Calculated properties

MoBr adsorbate on a tetragonal MoSi₂(112) slab with Si termination and a pre-existing O adlayer of 12.1 atoms nm⁻², periodic surface cell of 1.24 square nanometres by rev-vdW-DF2 (remark: the surface itself rearranges; the layer rearranges into a higher form than its reference, and a lower one may exist; the layer has a lower arrangement that the search missed; may include a further rebuilding of the surface) -> smallest bond length between Mo of the adsorbate and Si of the surface 2.49 Å, minimum Mo-Mo bond length between adsorbate and surface 2.60 Å, adsorbate Mo–Br bond length 2.46 Å